{"formula": "SSe2Sn2Te", "case": "ultrathin sheet", "xc": "PBE+D3(BJ)", "mean nearest-neighbour distance [Å]": 2.733, "distance between the outermost atomic planes [Å]": 9.521, "cell parameter a [Å]": 3.837, "⟨dNN⟩ (Sn site, 6-fold coordination) [Å]": 2.757}
{"formula": "willemite-II N4Si3", "xc": "PBE", "lowest zone-centre optic mode frequency (negative when imaginary) [cm⁻¹]": 277.0}
{"formula": "orthorhombic Ag2AsBiK4", "sg": "No. 38", "case": "+1.5% biaxial strain in the (001) plane", "xc": "PET-MAD-S 1.6+D3(BJ) (machine-learned potential)", "mean atomic volume [A^3/atom]": 32}
{"formula": "cubic ordered GaSb0.75P0.25", "sg": "No. 215", "xc": "MACE-MPA-0 (machine-learned potential)", "shear modulus (VRH average) [GPa]": 28.03, "VRH Young's modulus [GPa]": 71.57, "C11 [GPa]": 76.11, "C12 [GPa]": 42.06, "C44 [GPa]": 39.15, "Poisson's ratio from the Hill-averaged bulk and shear moduli": 0.277}